- alpha-Al2O3 (No. 167), zirconium substitutional on aluminum next to a silicon substitutional on aluminum, charge -1, spin 1/2, about C1 symmetry, nucleus: O with 4 Al at 1.88 to 1.97 Å, 3.42 Å from the atom with the most spin: DFT-HSE06 (remark: this charge is never the stable one) net p-electron spin within the atom's projector augmented-wave sphere 0.005 electrons
- α-quartz SiO2 (P3221), Ga on Si's site next to interstitial Li, charge +1, spin 1/2, about C1 symmetry, nucleus: O with 2 Si at 1.59 to 1.64 Å, 2.54 Å from the atom with the most spin: DFT-HSE06 (remark: HSE06, which gave the structure, may spread the hole too far) net p-electron spin within the atom's projector augmented-wave sphere 0.054 electrons
- wurtzite AlN, palladium substitutional on aluminum, charge 0, spin 3/2, about C3v symmetry, nucleus: N with 3 Al at 1.86 to 1.88 Å and 1 Pd at 2.08 Å, 2.08 Å from the atom with the most spin, mean of 4 alike: DFT-HSE06 net p-electron spin within the atom's projector augmented-wave sphere 0.211 electrons
- monoclinic HfO2 (P21/c), Mg on Hf's site next to S on O's site, charge +1, spin 1/2, on the O site with 3 Hf at a mean 2.08 Å, about C1 symmetry, nucleus: O with 1 S at 1.61 Å, 2 Hf at 2.15 to 2.31 Å and 1 Mg at 2.47 Å, 1.61 Å from the atom with the most spin: DFT-HSE06 (remark: this charge is never the stable one) net p-electron spin within the atom's projector augmented-wave sphere 0.090 electrons
- anatase (TiO2), cobalt substitutional on titanium, charge +1, spin 1, about Cs symmetry, nucleus: O with 1 Co at 1.80 Å and 2 Ti at 2.20 to 2.40 Å, 1.8 Å from the atom with the most spin: DFT-HSE06 (remark: a lower, rearranged state exists) net p-electron spin within the atom's projector augmented-wave sphere 0.746 electrons
- monoclinic ZrO2, cobalt substitutional on zirconium, charge -2, spin 3/2, about C1 symmetry, nucleus: O with 3 Zr at 2.10 to 2.19 Å and 1 Co at 2.32 Å, 2.32 Å from the atom with the most spin: DFT-HSE06 net p-electron spin within the atom's projector augmented-wave sphere 0.015 electrons
- HfSiO4 (No. 141), hydrogen interstitial defect next to an aluminum substitutional on silicon, charge +1, spin 1/2, about C1 symmetry, nucleus: O with 1 Si at 1.64 Å and 2 Hf at 2.17 to 2.31 Å, 2.77 Å from the atom with the most spin: DFT-HSE06 net p-electron spin within the atom's projector augmented-wave sphere 0.021 electrons
- BN (F-43m), Zn on B's site, charge +1, spin 1, about C3v symmetry, nucleus: N with 4 B at 1.55 to 1.57 Å, 2.38 Å from the atom with the most spin, mean of 3 alike: DFT-HSE06 net p-electron spin within the atom's projector augmented-wave sphere 0.032 electrons
- α-GaN, oxygen substitutional on nitrogen next to an iron substitutional on gallium, charge 0, spin 2, about Cs symmetry, nucleus: N with 3 Ga at 1.90 to 1.92 Å and 1 Fe at 2.07 Å, 2.07 Å from the atom with the most spin: DFT-HSE06 net p-electron spin within the atom's projector augmented-wave sphere 0.021 electrons
- α-quartz GeO2 (P3121), N on O's site next to Y on Ge's site, charge 0, spin 1, about C1 symmetry, nucleus: N with 1 Ge at 1.87 Å and 1 Y at 2.56 Å, part of the defect and with the most spin: DFT-HSE06 net p-electron spin within the atom's projector augmented-wave sphere 1.196 electrons
- cubic Y2O3 (Ia-3), interstitial O next to interstitial O, charge +1, spin 1/2, about C1 symmetry, nucleus: O with 4 Y at 2.21 to 2.33 Å, 2.88 Å from the atom with the most spin: DFT-HSE06 net p-electron spin within the atom's projector augmented-wave sphere 0.017 electrons
- tetragonal SrTiO3, hydrogen interstitial defect next to an aluminum substitutional on titanium, charge +1, spin 1/2, about C1 symmetry, nucleus: O with 1 H at 1.82 Å, 1 Al at 1.89 Å, 1 Ti at 2.22 Å and 3 Sr at 2.71 to 2.86 Å, 2.37 Å from the atom with the most spin: DFT-HSE06 (remark: some of the distortion may be the host's own) net p-electron spin within the atom's projector augmented-wave sphere 0.354 electrons
- B1 MgO, hydrogen interstitial defect next to an aluminum substitutional on magnesium, charge +1, spin 1/2, about Cs symmetry, nucleus: O with 1 Al at 1.89 Å, 1 H at 1.98 Å and 5 Mg at 2.07 to 2.43 Å, 1.98 Å from the atom with the most spin: DFT-HSE06 (remark: this charge is never the stable one) net p-electron spin within the atom's projector augmented-wave sphere 0.082 electrons
- bixbyite In2O3 (Ia-3), Tc on In's site, charge +3, spin 1/2, on the In site with 6 O at a mean 2.19 Å, about C2 symmetry, nucleus: O with 1 Tc at 1.85 Å and 3 In at 2.34 to 2.42 Å, 1.85 Å from the atom with the most spin, mean of 2 alike: DFT-HSE06 net p-electron spin within the atom's projector augmented-wave sphere 0.056 electrons
- β-Ga2O3, magnesium substitutional on gallium next to a carbon substitutional on oxygen, charge 0, spin 1/2, on the O site with 3 Ga at a mean 1.91 Å and the Ga site with 6 O at a mean 2.00 Å, about C1 symmetry, nucleus: O with 3 Ga at 1.84 to 1.91 Å, 2.94 Å from the atom with the most spin: DFT-HSE06 net p-electron spin within the atom's projector augmented-wave sphere 0.019 electrons